First-principles data

Be5B (P63/mmc)
functional: r2SCAN meta-GGA
E$_{form}$: 0.15 eV atom⁻¹

cubic Al$_5$CuSe$_8$ (No. 216)
functional: r2SCAN meta-GGA
E$_{form}$: -0.91 eV atom⁻¹

monoclinic NbSeS (No. 8)
functional: r2SCAN meta-GGA
E$_{form}$: -1.07 eV atom⁻¹

Pd3Al2Ge4 (I4/mcm)
functional: r2SCAN meta-GGA
E$_{form}$: -0.23 eV atom⁻¹

rhombohedral ScTlTe$_2$ (No. 166)
functional: r2SCAN+rVV10
E$_{form}$: -1.08 eV atom⁻¹

orthorhombic AgCa$_2$LiP$_2$ (No. 62)
functional: r2SCAN meta-GGA
E$_{form}$: -1.01 eV atom⁻¹

monoclinic Ca$_3$CN (No. 12)
functional: r2SCAN+rVV10
E$_{form}$: -0.56 eV atom⁻¹

Ba3In2O5Cl2 (I213)
functional: r2SCAN+rVV10
E$_{form}$: -2.48 eV atom⁻¹

LuPb (Cmcm)
functional: DFT (PBEsol)
E$_{form}$: -0.38 eV atom⁻¹

CaY5P4 (P-3m1)
functional: DFT (PBEsol)
E$_{form}$: -1.34 eV atom⁻¹

monoclinic Ca$_2$P$_2$S$_6$ (No. 14)
functional: r2SCAN meta-GGA
E$_{form}$: -1.25 eV atom⁻¹

rhombohedral VTaAg$_2$O$_6$ (No. 146)
functional: r2SCAN meta-GGA
E$_{form}$: -1.96 eV atom⁻¹

trigonal AgCu$_3$Ba$_2$ (No. 164)
functional: r2SCAN meta-GGA
E$_{form}$: -0.04 eV atom⁻¹

rocksalt ScS (No. 225)
functional: r2SCAN+rVV10
E$_{form}$: -2.15 eV atom⁻¹
lab value: formation enthalpy -413 kJ/mol (NaCl type, 298 K)

monoclinic NaHS (No. 11)
functional: rev-vdW-DF2
E$_{form}$: -0.72 eV atom⁻¹
lab value: NaHS (II, R-3m): formation enthalpy -56.5 kcal/mol

InGeTe (P-3m1)
functional: r2SCAN+rVV10
E$_{form}$: -0.26 eV atom⁻¹

K2TiSi4O11 (I4)
functional: r2SCAN meta-GGA
E$_{form}$: -2.97 eV atom⁻¹

hexagonal Cu$_3$K$_2$S$_3$ (No. 189)
functional: r2SCAN meta-GGA
E$_{form}$: -0.73 eV atom⁻¹

monoclinic In$_2$TlCl$_3$ (No. 12)
functional: vdW-DF-cx
E$_{form}$: -0.96 eV atom⁻¹

orthorhombic SnP (No. 51)
functional: DFT (PBEsol)
E$_{form}$: 0.08 eV atom⁻¹

BaB2C2 (I4/mcm)
functional: r2SCAN meta-GGA
E$_{form}$: -0.30 eV atom⁻¹

orthorhombic NaHCl$_2$ (No. 58)
functional: r2SCAN meta-GGA
E$_{form}$: -1.34 eV atom⁻¹

Mg3NiPt2Sn3 (P3m1)
functional: r2SCAN meta-GGA
E$_{form}$: -0.57 eV atom⁻¹

hexagonal TaTlTe$_2$ (No. 187)
functional: r2SCAN meta-GGA
E$_{form}$: -0.32 eV atom⁻¹